Computed values

Compound, Symmetry, Theory, Result
YbFe6Ga6, Immm, r2SCAN meta-GGA, elastic modulus c44 47.3 GPa; elastic modulus c55 89.6 GPa; elastic modulus c66 51.8 GPa
CaMoB3, P2_1/m, r2SCAN meta-GGA, average volume per atom 11.5 Å3/atom